{"compound": "monoclinic zirconia", "system": "Pd_Zr center, charge +2, spin 1, about C1 symmetry, nucleus: Zr with 7 O at 2.03 to 2.33 Å, 2.33 Å from the atom with the most spin", "method": "HSE06", "remark": "hardly checked against measurements for such a metal; a lower, rearranged state exists; the isotropic part lacks core polarization", "⁹¹Zr anisotropic hyperfine coupling constant b (A∥ = a + 2b) [MHz]": -0.43}
{"compound": "ordered Hf0.5Zr0.5O2", "space_group": "Pc", "system": "Ga_Hf-H_i complex, polar orthorhombic phase, Hf and Zr in alternate (001) planes, charge -1, spin 1/2, about C1 symmetry, nucleus: Zr with 7 O at 2.03 to 2.28 Å, 3.28 Å from the atom with the most spin", "method": "PBEsol on HSE06 geometries", "remark": "this charge is never the stable one; the isotropic part lacks core polarization", "⁹¹Zr anisotropic hyperfine coupling constant b (A∥ = a + 2b) [MHz]": -0.61}